Calculated properties

Within transition-state theory on r2SCAN+rVV10, the reaction O-ZrI3* + NH3 → O-ZrI2(NH2)* + HI (co-reactant's ligand exchange; following O-H* + ZrI4 → O-ZrI3* + HI; the grafted Zr is bonded to one O and one OH of the surface) on low-cristobalite SiO2(101) carrying 4.9 single (Q³) SiOH groups per 100 Å² (lateral cell size 1.63 nm²) (remark: this method missed its lab check on barriers; the products lie above the transition state) is found to have a log10(r/s⁻¹) per free site from the gas at 1 Torr and 300 °C of -2.3, a log10(r/s⁻¹) per free site from the gas at 1 Torr and 400 °C of -1.7, a base-10 logarithm of the forward reaction rate constant (s⁻¹) from the adsorbed complex at 100 °C of -8.2, a base-10 logarithm of the forward reaction rate constant (s⁻¹) from the adsorbed complex at 200 °C of -3.8, a base-10 logarithm of the forward reaction rate constant (s⁻¹) from the adsorbed complex at 300 °C of -0.9 and a base-10 logarithm of the forward reaction rate constant (s⁻¹) from the adsorbed complex at 400 °C of 1.1. Within transition-state theory on RPBE//r2SCAN+rVV10, the etch step (*Si)(*SiH)2SiI + HI(g) → (*SiH)2SiI2 + *SiH (HI breaking the Si-Si back bond) on Si(110):H (1 H per top Si) (1.25 nm² slab model) (remark: r2SCAN+rVV10 missed its lab check on barriers) is found to have a log10(r/s⁻¹) for barrier crossing per vacant site from the gas at 1 Torr and 25 °C of -41.8, a log10(r/s⁻¹) for barrier crossing per vacant site from the gas at 1 Torr and 250 °C of -22.5 and a log10(r/s⁻¹) for barrier crossing per vacant site from the gas at 1 Torr and 600 °C of -12.1. The etch step (*Ge)(*GeH)Ge(OH)2 + HF(g) → (*Ge)GeF(OH)2 + *GeH2 (HF breaking the Ge-Ge chain bond; once the site has reacted with 1 H2O) on Ge(110), with one H on each top Ge atom (1.36 nm² cell) was studied in transition-state theory on r2SCAN+rVV10 (remark: this method missed its lab check on barriers; a higher saddle may lie on the way), where its log10(r/s⁻¹) for barrier crossing per vacant site from the gas at 1 Torr and 25 °C equals -14.5, its log10(r/s⁻¹) for barrier crossing per vacant site from the gas at 1 Torr and 250 °C equals -7.1, its log10(r/s⁻¹) for barrier crossing per vacant site from the gas at 1 Torr and 600 °C equals -3.0, its log10 k (k in s⁻¹, reaction from the adsorbed state, 25 °C) equals -14.4, its log10 k (k in s⁻¹, reaction from the adsorbed state, 250 °C) equals -2.8 and its log10 k (k in s⁻¹, reaction from the adsorbed state, 600 °C) equals 3.4. The reaction N-H* + VCl4 → N-VCl3* + HCl (first ligand exchange) on β-Si3N4 (0001) surface with NH2 and NH densities of 6.0 and 6.0 nm⁻², respectively (lateral cell area of 1.50 nm²) was studied in transition-state theory on r2SCAN+rVV10 (remark: this method missed its lab check on barriers; a lower path may exist), where its log10(rate/s⁻¹) per free site from the gas at 1 Torr, 100 °C equals 1.6, its log10(rate/s⁻¹) per free site from the gas at 1 Torr, 200 °C equals 1.4, its log10(rate/s⁻¹) per free site from the gas at 1 Torr, 300 °C equals 1.2, its log10(rate/s⁻¹) per free site from the gas at 1 Torr, 400 °C equals 1.1, its log10 of the surface reaction rate constant in s⁻¹, starting from the adsorbed state, at 100 °C equals 1.7 and its log10 of the surface reaction rate constant in s⁻¹, starting from the adsorbed state, at 200 °C equals 4.1.